Calculated properties

Task: estimate the SevenNet-0 (machine-learned potential) result for B$_{8}$N$_{4}$As$_{3}$P (R3m) (remark: doubtful: it relaxed to a cell whose proportions differ from the given one's by over 8%).
Answer: bulk modulus B 268 GPa

When BaFCl (P4/nmm) is measured, the bulk modulus is 62 GPa.
Task: estimate the PET-MAD-S 1.6 (machine-learned potential) result for matlockite-type BaFCl (P4/nmm).
Answer: bulk modulus B 45 GPa

Task: estimate the r²SCAN result for ordered InTe$_{0.5}$Se$_{0.5}$ (P4/mmm).
Answer: bulk modulus B 50 GPa

Task: estimate the GFN1-xTB (tight binding) result for MoW$_{2}$TaS$_{8}$ (P1).
Answer: bulk modulus B 59 GPa

Task: estimate the MACE-MPA-0 (machine-learned potential) result for V$_{2}$CdMnO$_{7}$ (C2).
Answer: bulk modulus B 90 GPa

Q: What does PET-OMat-S+D3(BJ) (machine-learned potential) give for Cd2As3P (C2)?
A: The bulk modulus B is 41 GPa.

Q: What does PET-OMat-S (machine-learned potential) give for AgAu$_{2}$Pd$_{3}$ (Amm2)?
A: The bulk modulus B is 142 GPa.

Q: What does GGA-PBEsol give for FeCrV$_{2}$ (P4/mmm)?
A: The bulk modulus B is 244 GPa.

Task: estimate the PET-OMat-S (machine-learned potential) result for CoRuSi$_{2}$ (P2$_{1}$).
Answer: bulk modulus B 204 GPa

Task: estimate the PET-OMat-S (machine-learned potential) result for Pt$_{2}$S$_{2}$SeTe (Cm) (remark: doubtful: it relaxed to a cell whose proportions differ from the given one's by over 8%).
Answer: bulk modulus B 29 GPa

Task: estimate the PET-OMAD-S (machine-learned potential) result for CuMgSrSb$_{2}$ (P3m1).
Answer: bulk modulus B 45 GPa

Q: What does GGA-PBEsol give for HgCd$_{2}$S$_{3}$ (P3m1)?
A: The bulk modulus B is 61 GPa.

Task: estimate the PET-OMat-S (machine-learned potential) result for TaVWN3 (P-6).
Answer: bulk modulus B 293 GPa

Task: estimate the MACE-MPA-0 (machine-learned potential) result for RuMgO$_{3}$ (R3c).
Answer: bulk modulus B 174 GPa

Task: estimate the GFN1-xTB (tight binding) result for Ag5Cl3Br2 (Immm).
Answer: bulk modulus B 58 GPa

Task: estimate the MACE-MPA-0 (machine-learned potential) result for AlGa$_{2}$In$_{2}$As$_{5}$ (Cm).
Answer: bulk modulus B 59 GPa

Task: estimate the SevenNet-l3i5 (machine-learned potential) result for Ta$_{2}$YNdO$_{8}$ (P2).
Answer: bulk modulus B 132 GPa

Q: What does MACE-MPA-0 (machine-learned potential) give for In3GaSb3P (Pm)?
A: The bulk modulus B is 46 GPa.

Task: estimate the r²SCAN result for Bi$_{4}$Pt$_{4}$ScY$_{3}$ (P$\bar{4}$3m).
Answer: bulk modulus B 100 GPa

Task: estimate the MACE-MPA-0 (machine-learned potential) result for MnCrNb$_{2}$P$_{2}$ (Pmn2$_{1}$).
Answer: bulk modulus B 227 GPa

Q: What does MACE-MPA-0+D3(BJ) (machine-learned potential) give for Al$_{4}$CdMgO$_{8}$ (F$\bar{4}$3m)?
A: The bulk modulus B is 187 GPa.

Task: estimate the PET-OMat-S (machine-learned potential) result for Ge$_{2}$Sn$_{3}$SiN$_{8}$ (Cm).
Answer: bulk modulus B 181 GPa

Task: estimate the PET-OMAD-S (machine-learned potential) result for W2Ti2C3Si (P-3m1).
Answer: bulk modulus B 241 GPa

Q: What does PET-OMAD-S (machine-learned potential) give for WZnCa$_{2}$O$_{6}$ (P2$_{1}$/c)?
A: The bulk modulus B is 149 GPa.